Calculated properties

PBEsol gives HfZrS4 (P2/m) a hole mass (harmonic mean over directions) of 0.618 m_e.